Crystal & System & Theory & Remark & EB(Hf 4f7/2) (adsorbate-free surface E_vac = 0, calibrated to one experimental line) [eV] \\
\hline
amorphous HfO2 surface with OH at an areal density of 6.7 nm⁻² & surface Hf atom (bonded to 7 O; 2.5 Å below the adsorbate-free surface's top heavy atom) beside reacted HCl (split into Cl (on Hf) and H (on O)), at a coverage of 0.84/nm² & HSE06 ΔSCF on r2SCAN+rVV10 geometries & its lab check passed, but had no case like this; one small patch, and a learned potential made the glass; its calibration, in a metal, may not carry over; other products may be lower; less sure for a transition metal in a compound & 21.17 \\
α-cristobalite SiO2(101) surface with 4.9 single silanol groups per nm² & Hf atom (in C13H17Hf; bonded to 11 C, and to O of the surface) of the adsorbed product of the step O-H* + Hf(MeCp)2Me(OMe) → O-Hf(MeCp)2Me* + MeOH, at a coverage of 0.61/nm² & PBEsol ΔSCF on r2SCAN+rVV10 geometries & its lab check passed, but had no case like this; its calibration, in a metal, may not carry over; the product may have lower forms; less sure for a transition metal in a compound & 21.08 \\